Calculated properties

AuSn in P2_1/m | rMS-RPBEl | energy of formation -0.20 eV per atom [expt.: AuSn (NiAs type, P63/mmc): formation enthalpy -30.1 kJ/mol (298 K)]
AgSi2Sb2As in Cc | GGA-PBEsol | energy of formation 0.17 eV per atom
CaLaAuCu in F-43m | r²SCAN | energy of formation -0.49 eV per atom
Hf2AgAs4 in P-4m2 | GGA-PBEsol | energy of formation -0.60 eV per atom
NbIr2Co in Ama2 | r²SCAN | energy of formation -0.44 eV per atom
Pt4In in Imma | GGA-PBEsol | energy of formation -0.23 eV per atom
Cd4SeSTe2 in I-4 | GGA-PBEsol | energy of formation -0.47 eV per atom
CF2OS in P21/c | vdW-DF2 | energy of formation -1.14 eV per atom
WCo2Cu in I4/mmm | HSE | energy of formation 0.48 eV per atom
Sn3Mn3Se2Te4 in P3m1 | r²SCAN (remark: doubtful: it includes the strain energy of another functional's geometry) | energy of formation -0.32 eV per atom
K5AgO2Se in P4/mmm | GGA-PBEsol | energy of formation -1.03 eV per atom
CuCo5 in Cmmm | MACE-MPA-0 (machine-learned potential) | energy of formation 0.08 eV per atom
Sc4Sb2AsP in P-3m1 | HSE | energy of formation -1.38 eV per atom
CrAu7 in P4/mmm | r²SCAN | energy of formation -0.05 eV per atom
Re3Pt12Cu in P4/mmm | MS-PBEl (remark: doubtful: it includes the strain energy of another functional's geometry) | energy of formation 0.01 eV per atom
Ni2In-type CaH2, started as Cmcm | OFR2 | energy of formation -0.58 eV per atom [expt.: CaH2 (Pnma): formation enthalpy -44.5 kcal/mol (298 K)]